amorphous Si44O66 cell representing SiOₓ at x = 1.5, reaction Si-Si + HF → Si-F + H-Si of one molecule with one Si-Si bond, at one 2.34 Å bond picked as typical, with the attacked Si bonded to 2 O and 2 Si, and the leaving Si to 4 Si at angles of 96°, 97° and 104° to the bond, at the transition state / r2SCAN+rVV10 (remark: the glass is a bond-switching model; other bonds change too) / wavenumber of the imaginary mode with the remaining glass immobilised: 577 cm-1 / separation between the attacked Si and the departing Si: 2.65 Å / separation between the Si under attack and the incoming molecule's F: 2.61 Å / F–H distance (F from the molecule, H the transferred atom): 1.43 Å / separation between the departing silicon and the hydrogen being transferred: 1.65 Å
porous OSG low-k dielectric (SiCOH) with Si:CH3 = 3:2 (represented by Si27C18O45H54), reaction Si-CH3 + H2O → Si-OH + CH4 of one molecule with one Si-CH3 bond, TS geometry, one site chosen for a low TS energy (before reaction: bond length 1.83 Å, Si under attack bound to 3 O and 1 C, departing C bound to 3 H and 1 Si at 110°, 110° and 112° from the bond) / r2SCAN+rVV10 (remark: the glass is a bond-switching model) / wavenumber of the imaginary mode with the remaining glass immobilised: 1142 cm-1 / d(Si–C) between the attacked and leaving atoms: 2.17 Å / separation between the Si under attack and the incoming molecule's O: 1.82 Å / O–H distance (O from the molecule, H the transferred atom): 1.25 Å / separation between the departing carbon and the hydrogen being transferred: 1.35 Å
vitreous Si2N2O, reaction Si-O + HCl → Si-Cl + H-O of one molecule with one Si-O bond, at the saddle point, single site chosen for low TS energy (bond length 1.63 Å, attacked Si bound to 3 O and 1 N, leaving O bound to 2 Si at 122° to the reacting bond) / r2SCAN+rVV10 (remark: a learned potential made the glass; the attacked bond doesn't fully break) / wavenumber of the imaginary mode with the remaining glass immobilised: 700 cm-1 / d(Si–O) between the attacked and leaving atoms: 1.75 Å / separation between the Si under attack and the incoming molecule's Cl: 2.54 Å / Cl–H distance (Cl from the molecule, H the transferred atom): 1.50 Å / separation between the departing oxygen and the hydrogen being transferred: 1.27 Å
hydrogenated amorphous silicon carbon nitride (SiCN:H) with 39 at.% H (model composition Si36N22C28H54), reaction Si-C + H2 → Si-H + H-C of one molecule with one Si-C bond, at one 1.89 Å bond picked as typical, with the attacked Si bonded to 1 N and 3 C, and the leaving C to 4 Si at angles of 89°, 104° and 132° to the bond, at the transition state / r2SCAN+rVV10 (remark: the glass is a bond-switching model) / wavenumber of the imaginary mode with the remaining glass immobilised: 1131 cm-1 / d(Si–C) between the attacked and leaving atoms: 2.45 Å / r(Si_attacked–H_mol) for the molecule's attacking atom: 1.81 Å / distance between the attacking H of the molecule and the transferred H: 0.98 Å / separation between the departing carbon and the hydrogen being transferred: 1.41 Å
fluorosilicate glass (SiOF) with 7% F (modelled as Si36F8O68), reaction Si-F + H2 → Si-H + HF of one molecule with one Si-F bond, at one 1.58 Å bond picked as typical, with the attacked Si bonded to F at 1.58, O at 1.61, O at 1.61 and O at 1.61 Å, and the leaving F to 1 Si, at the transition state / r2SCAN+rVV10 (remark: the glass is a bond-switching model) / wavenumber of the imaginary mode with the remaining glass immobilised: 870 cm-1 / d(Si–F) between the attacked and leaving atoms: 1.92 Å / r(Si_attacked–H_mol) for the molecule's attacking atom: 1.66 Å / distance between the attacking H of the molecule and the transferred H: 1.00 Å / separation between the departing fluorine and the hydrogen being transferred: 1.18 Å
Si30B8O72 glass (a borosilicate with cation ratio B:Si = 4:15), reaction B-O + H2O → B-OH + H-O of one molecule with one B-O bond, at the TS of one bond taken as typical, 1.36 Å long, attacked B 3-fold coordinated by O, leaving O attached to 1 B and 1 Si at 150° from the bond / r2SCAN+rVV10 (remark: the glass is a bond-switching model) / wavenumber of the imaginary mode with the remaining glass immobilised: 1039 cm-1 / d(B–O) between the attacked and leaving atoms: 1.65 Å / separation between the B under attack and the incoming molecule's O: 1.52 Å / O–H distance (O from the molecule, H the transferred atom): 1.28 Å / separation between the departing oxygen and the hydrogen being transferred: 1.17 Å
Si44N62H26 model of a-SiN:H with 20% hydrogen content, reaction Si-N + H2 → Si-H + H-N of one molecule with one Si-N bond, transition state for attack at the Si of one SiN4 unit, on a typical 1.8 Å bond whose leaving N is shared by 3 Si at 113° and 140° to it / r2SCAN+rVV10 (remark: the glass is a bond-switching model) / wavenumber of the imaginary mode with the remaining glass immobilised: 1128 cm-1 / d(Si–N) between the attacked and leaving atoms: 2.04 Å / r(Si_attacked–H_mol) for the molecule's attacking atom: 1.70 Å / distance between the attacking H of the molecule and the transferred H: 1.07 Å / separation between the departing nitrogen and the hydrogen being transferred: 1.23 Å
hydrogenated amorphous silicon-carbon alloy (a-SiC:H) with 42 at.% H (model composition Si40C44H60), reaction Si-CH3 + NH3 → Si-NH2 + CH4 of one molecule with one Si-CH3 bond, at one 1.89 Å bond picked as typical, with the attacked Si bonded to 4 C, and the leaving C to 3 H and 1 Si at angles of 111°, 111° and 112° to the bond, at the transition state / r2SCAN+rVV10 (remark: the glass is a bond-switching model) / wavenumber of the imaginary mode with the remaining glass immobilised: 396 cm-1 / d(Si–C) between the attacked and leaving atoms: 2.93 Å / separation between the Si under attack and the incoming molecule's N: 1.94 Å / N–H distance (N from the molecule, H the transferred atom): 1.05 Å / separation between the departing carbon and the hydrogen being transferred: 1.80 Å